r²SCAN+rVV10//rev-vdW-DF2 run on bond-breaking step Al(CH₃)Cl₂* → AlCl₂* + CH₃* on η2-CuAl(001) (b < c < a) terminated in Al/Cu (remark: this method puts whole depositions too far uphill) finished: reaction energy E_rxn, non-interacting separate adsorbates = 0.41 eV
r²SCAN run on hexagonal Ru [P6₃/mmc, #194], Si on one Ru site paired with F displaced from the center of a second, vacant Ru site, 96-site cell, d_pair = 3.64 Å, site-to-site distance 4.27 Å, 3 host neighbors in common, CN(F–Ru) = 3 finished: minimum F-Ru distance = 2.15 Å, offset Δr(F) from the lattice site = 0.68 Å
PBEsol + spin-orbit coupling + Landauer transport run on carbon interstitial at the Σ75 asymmetric grain boundary (3 4̄ 0)/(2 1̄1 10) in face-centered cubic iridium, misorientation angle 52.2°, MLIP stability rank 19/160 (rank 1 most stable), solute coverage 0.9 atoms/nm² (remark: the same calculation in r2SCAN missed its lab check on pure metals' clean boundaries) finished: Δγ_GB (specific resistance change from the clean GB) = 0.026 fΩ m², area-specific resistance = 0.637 fΩ m², average reflection probability R for electrons incident from the (3 4̄ 0) grain = 55.5 %, average reflection probability R for electrons incident from the (2 1̄1 10) grain = 54.9 %, Landauer conductance divided by cross-sectional area = 0.8664 ×10¹⁵ S/m²
PBEsol on r²SCAN+rVV10 geometries run on polar o-phase (Pca21) Hf₀.₅Zr₀.₅O₂ (001) film with 6 layers of metal ions and vacuum on both sides, polar along c, Hf and Zr alternating plane by plane, 1×2 supercell, 2 OH⁻ added to the positive end and 2 H⁺ added to the negative end of the polarization, 2 Dy replacing Hf and 1 missing O per 53 Å² cell, dopants placed in the middle layers (remark: not checked against measurements; includes the doped film's leaving its phase; includes a move of the O vacancy to the surface; sensitive to the arrangement of H; its sign can depend on which middle layer the dopants took) finished: doping-induced change in the vacuum level difference (positive polar surface minus negative polar surface) = -2.71 eV
ωB97X-D3(BJ) run on the gas-phase ligand exchange SiBr4 + SiH2Cl2 → SiHBr3 + SiHBrCl2 finished: bond length r(Si–Br) (reactant 1, reacting bond) = 2.18 Å, Mayer bond order of the first reactant's reacting silicon–bromine bond = 1.26, net charge on the Si atom in reactant 1 by Hirshfeld partitioning = 0.25 e, second reactant's reacting Si–H bond length = 1.47 Å, Mayer bond order in reactant 2 of the Si–H bond involved in the reaction = 0.94, Si Hirshfeld charge (reactant 2) = 0.35 e
r²SCAN+rVV10 run on SiO₂ on Si₀.₇₅Ge₀.₂₅(001) with the in-plane lattice parameter of the Si₀.₇₅Ge₀.₂₅ fixed to that of Si, Si dangling bond (backed by two Si and one Ge, a centre of the Pb family) near the interface, 0.9 Å into the Si0.75Ge0.25 from interface 1, total charge 0, reaction: Si• + HF → Si-F + H (remark: one path at one site in one model; not checked against measurements) finished: energy of the separated products relative to the separated reactants = 0.18 eV
r²SCAN-D4/SMD//B3LYP-D4 run on the aqueous cleavage of the Si-C bond of Si(OH)3-CH2F (a cluster model of a low-k film, as made or after a plasma) by water, 3 further explicit waters, in pure water, associative path (remark: this method missed its lab check) finished: ΔG‡ at 25 °C (maximum rise in G from the reactants or any prior minimum) = 164.0 kJ mol⁻¹, log10 of the per-bond transition state theory rate in s⁻¹ at 25 °C in pure H2O = -15.9
r²SCAN+rVV10 run on rearranged form of hydroxylated tetragonal SrTiO3(001), SrO-ended, with OH that bridge two Sr and lattice OH, after adsorbing 1.7 HCl per nm², reaction HCl(g) → HCl(surface, split or whole), 1.21 nm² cell (remark: not checked against measurements; a rebuilt layer, which a real surface needn't reach) finished: mean reaction energy between zero coverage and this coverage = -2.11 eV, coverage-averaged reaction energy, 0.8 nm⁻² → this coverage = -2.08 eV
r²SCAN run on cubic Mo-Al compound Mo₃Al [Pm3̄n, #223], Os impurity, Δμ_i ≤ 0 and vacancy E_f ≥ 0 as the only bounds on the rich limits, no limits from other compounds (remark: this method missed its lab check; this route is in doubt) finished: Mo-rich equilibrium activation enthalpy of diffusion via V_Mo, with its most stable site as the zero of energy = 6.52 eV, equilibrium activation energy Q for diffusion via Mo vacancies in the Al-rich limit, measured from its lowest-energy site = 6.18 eV
PBEsol on rescaled r²SCAN geometries run on cubic Rh [Fm3̄m, #225], freestanding 1.21-nm-thick (110)-oriented thin film, 9-atomic-layer slab, ordered F adsorption on the top side at a coverage of 9.8 × 10¹⁴ atoms/cm² (remark: not checked against measurements) finished: adsorption energy per F atom relative to ½ F₂ (negative = bound, no ZPE) = -2.63 eV
rev-vdW-DF2 run on reaction Al(CH2CHCH2)(N(CH3)2)2* → Al(CH2CHCH2)(N(CH3)2)* + N(CH3)2* on Al-terminated Ni2Al3(10-11) (remark: this method missed its lab check) finished: forward activation barrier from the adsorbed reactant = 0.66 eV, transition-state energy relative to the gas-phase reactant = -2.77 eV
harmonic transition-state theory on r²SCAN+rVV10//rev-vdW-DF2 run on the reaction SiH2I2* → SiHI2* + H* on Si-terminated C54-TiSi2(111) precovered with 10.3 Cl per nm², 1.36 nm² cell (remark: the same calculation in rev-vdW-DF2 missed its lab check on clean surfaces' barriers; the layer has a lower arrangement that the search missed; the surface itself rearranges; counts from the reactant's rearranged layer; may include a further rebuilding of the surface; the barrier may be too low, as DFT didn't follow the whole path) finished: log10 of the reactive sticking coefficient at 300 °C, neglecting site blocking by the layer = -13.6